DFT results

We ran CCSD(T)//PBE0-D3(BJ) on the gas-phase reaction InMe2(NEt2) → InMe(NEt2) + Me (remark: not checked against measurements) and found that its bond dissociation enthalpy at 298 K is 266.0 kJ mol⁻¹.
When a Ge-for-Si substitution (Ge_Si) in 4H-SiC (4H, Si(h) site, neutral defect, directionally averaged) is calculated with PBEsol (partly with r2SCAN force constants) + T-matrix and Boltzmann transport (remark: the same calculation in r2SCAN missed its lab check), the κL at 300 K with 1 × 10¹⁷ defects/cm³ is 424 W/(m·K), the lattice component of the thermal conductivity at 300 K with 1 × 10¹⁸ defects per cm³ is 415 W/(m·K), the phonon contribution to the thermal conductivity at 300 K with 1 × 10¹⁹ defects per cm³ is 355 W/(m·K), the kph (300 K, defect conc. 1e20 cm⁻³) is 213 W/(m·K) and the phonon heat conductivity for 1 × 10²¹ defects per cubic centimeter at 300 K is 93.3 W/(m·K).
We ran r2SCAN+rVV10 on a full inhibitor layer of phenol (bound by phenol → C6H5O* + H*, opening a bond of the surface) on amorphous Si3N4 film surface with NH2 and NH site densities of 4.3 and 4.3 nm⁻², respectively (surface cell area 1.16 nm², 1.7 molecules nm⁻²) (remark: one patch of a glass that a learned potential made; sensitive to the site; the slab has a lower form) and found that its average length of the O–Si bonds anchoring the molecules to the surface is 1.67 Å, its mean net Bader charge of the largest adsorbed fragment per molecule is -0.86 e and its change in the cell's dipole moment from the uninhibited surface (positive if its positive end points outward) is -0.17 e Å.
When gaseous Mo(PMe3)2 (name: bis(trimethylphosphine)molybdenum) is calculated with ωB97M-V//ωB97X-D3(BJ), the triplet–quintet electronic energy gap, E(triplet) − E(quintet) is 0.59 eV.
When the recoil ejection of SiH from the surface of Si(110) surface with every top-layer atom capped by a single H (kick 50° from the outward normal at a random open azimuth to the group SiH as a whole, which has 3 Si-Si bonds to the surface and whose Si lies 1.22 Å below the highest atom, 1.25 nm² cell at 0 K) is calculated with r²SCAN (remark: Bader's method divides the host's own bonds unreliably), the Bader partial charge on the recoil silicon atom before it is kicked is 0.54 e and the mean Bader charge ⟨q_Si⟩ of its bonding partners before the recoil is 0.49 e.
We ran PBE0-D3(BJ) on r2SCAN+rVV10 geometries on the reaction Si-O + H2 → Si-H + H-O of one molecule with one Si-O bond in a-SiOCN containing 11 at.% H (Si40O40N18C10H14 cell) (site selected for a low-energy activated complex, Si–O distance 1.67 Å, first shell of 3 O and 1 C for the attacked Si and 2 Si for the leaving O, Si–O–Si = 158°) (remark: the same calculation in r2SCAN+rVV10 missed its lab check on reaction energies; the glass is a bond-switching model) and found that its reaction energy relative to the gas-phase molecule and the pristine glass (negative = exothermic) is 0.73 eV.
When an O atom (bonded to 3 In and 1 Zn; 3.94 Å from the defect) at an O vacancy holding one H (charge +1; as H on metal; the missing O was bonded to 3 In and 1 Zn; nearest metals In at 2.0 Å, In at 2.2 Å, Zn at 2.2 Å, In at 2.7 Å and In at 3.5 Å) in amorphous In-Ga-Zn-O (In:Ga:Zn = 5:1:3) is calculated with r²SCAN (remark: such values missed their lab check; a learned potential made the glass), the nuclear quadrupole coupling constant C_Q of ¹⁷O is 1.91 MHz and the ηQ is 0.73.
When the reaction La* + 3 Cl* + 3 Hhfac(g) → La vacancy + La(hfac)3(g) + 3 HCl(g) at a top La atom (originally bonded to 8 Cl) on LaCl3(10-10) (1.96 nm² cell) is calculated with ωB97M-V//r2SCAN+rVV10 (remark: r2SCAN+rVV10 missed its lab check on which materials etch), the overall reaction energy per removed atom is 3.85 eV.
We ran optB88-vdW//rev-vdW-DF2 on the reaction Ir(Me-amd)(CO)* → Ir(Me-amd)* + CO* on Ir(111) (Me-amd: N,N'-dimethylacetamidinate) (remark: the same calculation in rev-vdW-DF2 missed its lab check) and found that its activation energy from the adsorbed reactant is 0.54 eV.
We ran r2SCAN ΔSCF on r2SCAN+rVV10 geometries on a Cl atom (in Cl3Hf; bonded to Hf, and to Hf of the surface; one of 2 alike) of reacted HfCl4 (split into Cl3Hf (on Hf and O) and Cl (on Hf)) on hydroxylated (-111) surface of monoclinic HfO2 with 2.3 terminal and 2.3 bridging OH groups per nm² (0.76 nm⁻² coverage) (remark: not checked against measurements; other products may be lower) and found that its Cl 2p3/2 XPS chemical shift referenced to the Cl atom bonded to Hf in the free HfCl4 molecule is -2.30 eV, its initial-state term of ΔEB(Cl 2p3/2) relative to Cl attached to Hf in HfCl4 gas is -1.04 eV and its Cl 2p3/2 BE shift due to final-state effects, referenced to Cl bound to Hf in HfCl4 vapor is -1.26 eV.
We ran r2SCAN molecular dynamics on a recoiling Ge atom in SiGe (F-43m) (4 Si nearest neighbours, 144-atom supercell at 0 K, initial velocity ~3° from [111] and 68° from the vector to one of those neighbours, aimed to miss the Si atom 4.1 Å ahead by 2.1 Å) (remark: not checked against measurements) and found that its stored energy E_stored of the relaxed displacement damage from a primary knock-on atom of 13.1 eV is 7.09 eV and its stored energy E_stored of the relaxed displacement damage from a primary knock-on atom of 14.3 eV is 7.09 eV.
When Al on Hf's site paired with one Hf vacancy in Al3Hf (I4/mmm) (Strukturbericht D0_22) is calculated with RPBE (remark: not checked against measurements; its lowest form is 2 × Hf vacancy plus Al interstitial), the pairing energy (energy cost of separating the pair) for 2 × Hf vacancy and Al interstitial is 1.16 eV.
When WBr5 + Si2H6 → W(SiH3)Br4 + SiH3Br (silylation, gas phase) is calculated with transition-state theory with Eckart tunneling on ωB97M-V//ωB97X-D3(BJ) (remark: not checked against measurements; strong spin-orbit coupling is left out), the log10 k_HPL at 100 °C (k in cm³/molecule/s) is -31.6, the log10 k_HPL at 200 °C (k in cm³/molecule/s) is -28.2, the log10 k_HPL at 300 °C (k in cm³/molecule/s) is -26.0 and the log10 k_HPL at 400 °C (k in cm³/molecule/s) is -24.4.
When an (010)-oriented 180° domain boundary in polar orthorhombic Hf0.125Zr0.875O2, space group Pca2_1 (tetragonal pattern in antiphase across the wall, in-register polar layers, local Pbca (space group 61) arrangement, 168-site random-alloy model, one configuration only) is calculated with r2SCAN+rVV10 (remark: not checked against measurements), the γDW is -25 mJ/m² and the mean barrier for the wall to move one step, held flat (with oxygen staying in its cation tetrahedron) is 540 mJ/m².
When the conversion of Ta(CH3CH(CH2)CH3)(CH3)3Cl* + H* to Ta(CH3)3Cl* + CH3CH(CH3)CH3* over the Al-terminated (110) surface of Al3Ta is calculated with harmonic transition-state theory on optB88-vdW//rev-vdW-DF2 (remark: the same calculation in rev-vdW-DF2 missed its lab check on barriers), the lg(k_rev/s⁻¹) at 300 °C, site-normalised, unit coverages is -9.5.
We ran PBEsol on a Sb-for-In substitution (Sb_In) in cubic InAs (F-43m) (net charge +2 e) and found that its interatomic separation r(Sb-As) for the 4 As atoms closest to Sb is 2.65 Å.